Computed values

MgO5Te2 (Pbcn, no. 60) / r2SCANh / static dielectric constant: 14.2 [expt.: static permittivity 10.5 (ceramic, at 5.3 GHz)]
TbAl2Ge2 (P-3m1) / r2SCAN+rVV10 / density: 5.79 g/cm³ / energy above competing phases: -48 meV/atom / states at Fermi level: 0.29 per eV per atom
L12 FeNi3, j: 0.3, double counting: fixed, bands: r2scan, kelvin: 600 / r2SCAN+DMFT at 600 K with J = 0.3 eV and a fixed double counting (remark: with mostly assumed scattering) / paramagnet's electronic thermal conductivity at 600 K by DMFT: 44.0 W/(m K)
AsSe5Tb5 (C2/m, no. 12) / phonons alone in r2SCAN, at 300 K / mean free path of electrons at 300 K in r2SCAN: 9.4 nm
Zr4In5 (I4/mmm) / anisotropic Eliashberg theory in r2SCAN / superconducting temperature by anisotropic Eliashberg theory in r2SCAN, with any correction for spin-orbit coupling: 7.8 K
hafnium iron silicide (Hf2FeSi2) (C2/m, no. 12) / r2SCAN / volume: 15.7 Å³/atom
yttrium indium nitride (Y3InN) (Pm-3m, no. 221) / r2SCAN / resistivity at 300 K of a square wire 8 nm wide in r2SCAN, with any correction for spin-orbit coupling: 53.5 μΩ cm / Drude lifetime of the electrons at 300 K in r2SCAN, with any correction for spin-orbit coupling: 20.0 fs / phonon-limited resistivity at 77 K by Ziman's formula in r2SCAN, with any correction for spin-orbit coupling: 3.19 μΩ cm / plasma energy in r2SCAN, with any correction for spin-orbit coupling: 3.14 eV / rise of the phonon-limited resistivity with temperature at 300 K in r2SCAN, with any correction for spin-orbit coupling: 0.388 % per K / ratio of the highest to the lowest resistivity by direction in r2SCAN, with any correction for spin-orbit coupling: 1.00
intermetallic ZrCu4In (F-43m, no. 216) / r2SCAN+rVV10 / ratio of the second-greatest to the greatest of the three principal plasma energies: 1 / share of sunlight that a flat surface absorbs: 36 % / transmittance of daylight through a film 200 nm thick: 0.00 % / plasmonic quality −ε1/ε2 at 555 nm: 0.78 / reflectance at 555 nm: 71 % / contrast of the reflectance between polarisations at 555 nm: 0 points